According to DFT-HSE06, Cu substituting for Zn in sphalerite (ZnS) (total magnetic moment 1 μB for q = 0 and 0 μB for q = -1) (remark: such barriers missed their lab check, and real ones can be far lower) has a hole capture barrier from Marcus theory (initial charge state -1) of 0.58 eV. At the DD-r2SCAN level, C substituting for B in h-BN (P6₃/mmc) (total magnetic moment 0 μB for q = +1 and 1 μB for q = 0) (remark: other motions may carry the capture; such barriers missed their lab check, and real ones can be far lower) shows a non-radiative electron-capture barrier by Marcus theory, starting from charge state +1 of 1.46 eV. According to DD-r2SCAN, Ca substituting for Hf paired with a vacant O site in m-HfO₂ (3-fold Hf-coordinated O site, mean distance 2.08 Å, total magnetic moment 0 μB for q = 0 and 1 μB for q = -1, metastable configuration for q = -1) (remark: the host also self-traps holes; such barriers missed their lab check, and real ones can be far lower) has a hole capture barrier from Marcus theory (initial charge state -1) of 2.06 eV. According to DD-r2SCAN, S substituting for O paired with H in an interstitial position in beta-Ga₂O₃ (on O bonded to 3 Ga at 1.91 Å on average, magnetization 0 μB per cell at charge +3 and 1 μB per cell at charge +2) (remark: a lower electronic state was found; one charge is never the lowest (negative U); the pair isn't bound at some charges; one vibration describes it poorly; the host also self-traps holes; from an extrapolated curve; such barriers missed their lab check, and real ones can be far lower) has a hole capture barrier from Marcus theory (initial charge state +2) of 0.03 eV. According to DFT-r2SCAN, a vacancy of N next to interstitial H in β-Si3N4 (P63/m) (on the N site with 3 Si neighbours at a mean 1.73 Å, net spin 0 μB at charge +2 and 1 μB at charge +1) (remark: one charge is never the lowest (negative U); other motions may carry the capture; such barriers missed their lab check, and real ones can be far lower) has a non-radiative electron-capture barrier by Marcus theory, starting from charge state +2 of 0.79 eV. At the DFT-HSE06 level, Zn substituting for Al paired with H in an interstitial position in wurtzite AlN (total magnetic moment 0 μB for q = 0 and 1 μB for q = -1, metastable configuration at q = 0) (remark: one charge is never the lowest (negative U); other motions may carry the capture; one vibration describes it poorly; from an extrapolated curve; such barriers missed their lab check, and real ones can be far lower) shows a hole capture barrier from Marcus theory (initial charge state -1) of 0.12 eV. At the DFT-r2SCAN level, Ni in an interstitial position in alpha-Al₂O₃ (R3̄c) (total magnetic moment 2 μB for q = +2 and 1 μB for q = +1) (remark: such barriers missed their lab check, and real ones can be far lower) shows a non-radiative electron-capture barrier by Marcus theory, starting from charge state +2 of 0.56 eV, a classical hole capture barrier at charge +1 from the configuration coordinate diagram of 1.01 eV and a hole capture barrier from Marcus theory (initial charge state +1) of 0.93 eV. According to DFT-HSE06, Te substituting for O in c-In₂O₃ (total magnetic moment 1 μB for q = +5 and 0 μB for q = +4) (remark: one charge is never the lowest (negative U); it has rearranged away from the named sites; an unsure charge correction; such barriers missed their lab check, and real ones can be far lower) has a non-radiative electron-capture barrier by Marcus theory, starting from charge state +5 of 0.37 eV. At the DD-r2SCAN level, N substituting for O in rock-salt MgO (total magnetic moment 0 μB for q = +3 and 1 μB for q = +2) (remark: it has rearranged away from the named sites; a lower electronic state was found; one charge is never the lowest (negative U); the carrier changes its orbital on the way; one vibration describes it poorly; such barriers missed their lab check, and real ones can be far lower) shows a non-radiative electron-capture barrier by Marcus theory, starting from charge state +3 of 0.87 eV, a classical hole capture barrier at charge +2 from the configuration coordinate diagram of 0.50 eV and a hole capture barrier from Marcus theory (initial charge state +2) of 0.40 eV. At the DFT-r2SCAN level, substitutional Bi paired with C in an interstitial position in c-Si (total magnetic moment 0 μB for q = +1 and 1 μB for q = 0, metastable configuration at q = 0) (remark: such barriers missed their lab check, and real ones can be far lower) shows a hole capture barrier from Marcus theory (initial charge state 0) of 0.15 eV. According to DFT-HSE06, W on C's site in C (Fd-3m) (net spin 1 μB at charge -1 and 0 μB at charge -2, in a metastable form at charge -1) (remark: such barriers missed their lab check, and real ones can be far lower) has a non-radiative electron-capture barrier by Marcus theory, starting from charge state -1 of 1.95 eV. At the HISS level, Fe substituting for La in hexagonal La₂O₃ (P3̄m1) (total magnetic moment 5 μB for q = 0 and 4 μB for q = -1) (remark: the carrier changes its orbital on the way; one vibration describes it poorly; such barriers missed their lab check, and real ones can be far lower) shows a non-radiative electron-capture barrier by Marcus theory, starting from charge state 0 of 0.10 eV. At the DFT-r2SCAN level, Fe in an interstitial position in zinc-blende GaAs (F4̄3m) (total magnetic moment 4 μB for q = +2 and 3 μB for q = +1, metastable configuration at q = +1) (remark: such barriers missed their lab check, and real ones can be far lower) shows a non-radiative electron-capture barrier by Marcus theory, starting from charge state +2 of 0.80 eV and a hole capture barrier from Marcus theory (initial charge state +1) of 0.00 eV. At the HISS level, Rh substituting for In in zinc-blende InP (F4̄3m) (total magnetic moment 1 μB for q = +1 and 2 μB for q = 0) (remark: the spin is unsure; such barriers missed their lab check, and real ones can be far lower) shows a non-radiative electron-capture barrier by Marcus theory, starting from charge state +1 of 1.14 eV and a hole capture barrier from Marcus theory (initial charge state 0) of 0.08 eV. According to DFT-r2SCAN, Mg substituting for Hf paired with H in an interstitial position in HfZrO₄ (Pc) (total magnetic moment 1 μB for q = -2 and 0 μB for q = -3) (remark: one charge is never the lowest (negative U); the pair isn't bound at some charges; one vibration describes it poorly; from an extrapolated curve; such barriers missed their lab check, and real ones can be far lower) has a non-radiative electron-capture barrier by Marcus theory, starting from charge state -2 of 0.02 eV. At the DFT-r2SCAN level, C on Si's site next to F on O's site in alpha-quartz SiO2 (P3221) (net spin 0 μB at charge +1 and 1 μB at charge 0, in a metastable form at charge 0) (remark: the carrier changes its orbital on the way; such barriers missed their lab check, and real ones can be far lower) shows a non-radiative electron-capture barrier by Marcus theory, starting from charge state +1 of 0.00 eV, a classical hole capture barrier at charge 0 from the configuration coordinate diagram of 0.44 eV and a hole capture barrier from Marcus theory (initial charge state 0) of 0.47 eV.